Formula	Space group	Method	Theoretical band gap [eV]
KV2O4(IO3)3	Ima2	MS2	1.74
ferruccite (NaBF4)	Cmcm	SCAN	9.11